Calculated properties

β-triuranium octaoxide by r2SCAN+U → total magnetic moment per atom 0.0 μ_B/atom